Computed values

Sb3O4F (space group P21/c, no. 14) was studied in r2SCAN+rVV10, where its shear modulus equals 17 GPa and its Young's modulus equals 43 GPa.

Within r2SCAN, with a core hole, Cu2InGaTe4 (space group I-4, no. 82) (element: In) is found to have a mean In 3d5/2 binding energy with a core hole of 444.71 eV and a range of the In 3d5/2 binding energies over the sites of 0.00 eV.

KAg2NbSe4 (space group Ama2, no. 40) was studied in DD-RSH-CAM with spin-orbit coupling, where its computed band gap equals 2.74 eV.

Within HSE06, RaSrTi2O6 (space group P4/mmm) is found to have a computed least direct gap of 3.37 eV, a density of 6.74 g/cm³ and an energy above competing phases of 25 meV/atom.

TiCuAl (space group Imma, no. 74) was studied in r2SCAN, where its net magnetic moment equals 0.44 μB/atom.

Within r2SCAN, Sc2Co12P7 (space group P-6, no. 174) is found to have a volume of 11.3 Å³/atom.

Within r2SCAN, Na2MgTe2 (space group Ibam) is found to have a bulk modulus of 21 GPa.

Within a fit to the RPA's screening (on r2SCAN's bands), CdZn7Se8 (space group F-43m, no. 216) is found to have an inverse range of the screening of 1.21 Å⁻¹.

CuNiS2 (space group Cmc21, no. 36) was studied in r2SCAN+rVV10, where its volume equals 16.1 Å³/atom.

Within r2SCAN, harmonic, Ti2Pd3 (space group Cmcm, no. 63) is found to have a lowest optical phonon at Γ (negative if imaginary) by r2SCAN of 70 cm⁻¹, a highest phonon at Γ without the LO shift by r2SCAN of 269 cm⁻¹, a lowest phonon among the waves that double the cell (negative if imaginary) by r2SCAN of 37 cm⁻¹, a most imaginary phonon (negative, or 0 if there is none) by r2SCAN of 0 cm⁻¹, a top of the phonon spectrum by r2SCAN of 285 cm⁻¹ and a mean phonon frequency by r2SCAN of 154 cm⁻¹.

Within r2SCAN, the neutral point defect Vac(S) in TlMo3S3 (space group P63/m, no. 176) (under sulfur-rich conditions) is found to have a formation energy of 3.50 eV.

BaLu2Te4 (space group Pnma, no. 62) was studied in r2SCAN+rVV10, where its computed band gap equals 0.99 eV.

SrV10O15 (space group Cmce, no. 64) was studied in r2SCAN+U, where its density equals 5.00 g/cm³ and its energy above competing phases equals -17 meV/atom.

The (0001) surface of Ta4AlC3 (space group P63/mmc) (slab: large) was studied in the study of adsorption in BEEF-vdW (on RPBE's structures), where its spread of the adsorption energy of O over BEEF-vdW's ensemble equals 0.44 eV.

Ba3Sc2O5Te (space group P4/mmm) was studied in r2SCAN, where its shear modulus equals 48 GPa and its Young's modulus equals 120 GPa.

LuNi4B (space group P6/mmm) was studied in r2SCAN+rVV10, where its formation energy equals -0.49 eV/atom.

Na2Ni7O14 (space group P-1, no. 2) was studied in r2SCANh, where its computed least direct gap equals 1.53 eV, its density equals 4.28 g/cm³ and its energy above competing phases equals 50 meV/atom.

Zr2SnO2 (space group I4/mmm, no. 139) was studied in r2SCAN+rVV10, where its net magnetic moment equals 0.00 μB/atom.

Within r2SCAN, Mg2HgSe3 (space group I-4m2, no. 119) is found to have an electronic permittivity by r2SCAN of 5.70.

1T-HfSe2 was studied in an optimally tuned hybrid (PBE-based, with a spin-orbit correction), where its computed excess of the least direct gap over the band gap, by the optimally tuned hybrid equals 1.01 eV.

Within r2SCAN+rVV10, Th2Co2In (space group Cmmm, no. 65) is found to have an elongation of the equilibrium shape of 1.05, a flatness of the equilibrium shape of 1.09, a share of the equilibrium shape on its main form of face of 34 %, a mean surface energy of the equilibrium shape of 1.494 J/m², a formation energy of a 5 nm particle of -0.036 eV per atom and a sphericity of the equilibrium shape of 0.95.

cubic BaTiO3 was studied in HSE06, where its computed least direct gap equals 3.33 eV, its density equals 6.16 g/cm³ and its energy above competing phases equals 12 meV/atom. Experiment gives it a band gap of 3.41 eV (thermal gap from high-temperature equilibrium conductivity (above 600 C), conductivity minimum vs PO2) and a density of 6.02 g/cm³ (cubic).

Sc6GeS3 (space group P21/m, no. 11) was studied in r2SCAN, where its volume equals 19.8 Å³/atom.

Within r2SCAN, FeGa35N36 (space group P3m1) is found to have a net magnetic moment of 0.00 μB/atom.